Simulation summary

Crystal, Space group, Case, Method, Result
ZnO, F-43m, -1.5% biaxial strain in the (111) plane, PBEsol, lowest Γ-point phonon frequency excluding acoustic modes (imaginary reported as negative) 395.5 1/cm
TaW, Cmmm, +1.2% isotropic strain within the (001) plane, rev-vdW-DF2, lowest Γ-point phonon frequency excluding acoustic modes (imaginary reported as negative) 140.8 1/cm
Ga5PAs3Sb, R3m, on the lattice of In5PAs3Sb, PBEsol, lowest Γ-point phonon frequency excluding acoustic modes (imaginary reported as negative) 38.30 1/cm
MnFe2, P-3m1, -, MACE-MPA-0 (machine-learned potential), lowest Γ-point phonon frequency excluding acoustic modes (imaginary reported as negative) 124.1 1/cm
FePd6Au, P4/mmm, -, EAM (force field), lowest Γ-point phonon frequency excluding acoustic modes (imaginary reported as negative) 86.84 1/cm
CsKTeCl6, F-43m, -, PBE, lowest Γ-point phonon frequency excluding acoustic modes (imaginary reported as negative) -27.99 1/cm
SrZrO3, Pm-3m, at 20 GPa, PBEsol, lowest Γ-point phonon frequency excluding acoustic modes (imaginary reported as negative) -105.5 1/cm
IrCoNiSi6, Imm2, -, SevenNet-l3i5 (machine-learned potential), lowest Γ-point phonon frequency excluding acoustic modes (imaginary reported as negative) 84.09 1/cm
YSc2InN4, I4/mmm, -, PBE, lowest Γ-point phonon frequency excluding acoustic modes (imaginary reported as negative) 47.84 1/cm
K5AgSe3, P-62m, -, PBEsol, lowest Γ-point phonon frequency excluding acoustic modes (imaginary reported as negative) 25.33 1/cm
Zn2PCl, P-6m2, -, LDA, lowest Γ-point phonon frequency excluding acoustic modes (imaginary reported as negative) -66.65 1/cm
CuAu-type NiPt, -, -, SevenNet-0 (machine-learned potential), lowest Γ-point phonon frequency excluding acoustic modes (imaginary reported as negative) 141.3 1/cm
Y2HfGeO7, Cm, -, MACE-MPA-0 (machine-learned potential), lowest Γ-point phonon frequency excluding acoustic modes (imaginary reported as negative) 93.93 1/cm
full-Heusler TaFe2Al, Fm-3m, -, PET-OMat-S (machine-learned potential), lowest Γ-point phonon frequency excluding acoustic modes (imaginary reported as negative) 209.1 1/cm
BiBr, C2/m, lattice fixed to that of BiI, PET-OMAD-S+D3(BJ) (machine-learned potential), lowest Γ-point phonon frequency excluding acoustic modes (imaginary reported as negative) 11.63 1/cm
InGaS3, P6_3/mmc, -, PET-OMAD-S (machine-learned potential), lowest Γ-point phonon frequency excluding acoustic modes (imaginary reported as negative) -142.0 1/cm
ordered ZrSn0.5Ge0.5O4, Cmm2, -, PBEsol, lowest Γ-point phonon frequency excluding acoustic modes (imaginary reported as negative) 71.35 1/cm; average ε∞ 4.904; mean long-wavelength refractive index 2.215
PtNiAl4, I422, -, EAM (force field), lowest Γ-point phonon frequency excluding acoustic modes (imaginary reported as negative) 51.52 1/cm
awaruite (Ni3Fe), -, 5 GPa, PBEsol, lowest Γ-point phonon frequency excluding acoustic modes (imaginary reported as negative) 217.9 1/cm
La3ScAl2O9, Cmmm, -, MACE-MPA-0 (machine-learned potential), lowest Γ-point phonon frequency excluding acoustic modes (imaginary reported as negative) -99.98 1/cm
Mg3In2O5F2, I4/mmm, -, SevenNet-l3i5 (machine-learned potential), lowest Γ-point phonon frequency excluding acoustic modes (imaginary reported as negative) -246.7 1/cm
ErReNi4, F-43m, -, PET-OMat-S (machine-learned potential), lowest Γ-point phonon frequency excluding acoustic modes (imaginary reported as negative) 66.51 1/cm
NiCuAl2, P4/mmm, +1.5% isotropic strain within the (001) plane, PET-OMAD-S (machine-learned potential), lowest Γ-point phonon frequency excluding acoustic modes (imaginary reported as negative) 150.0 1/cm
Ba2SrZr3O9, Pmm2, -, MACE-MPA-0 (machine-learned potential), lowest Γ-point phonon frequency excluding acoustic modes (imaginary reported as negative) 51.44 1/cm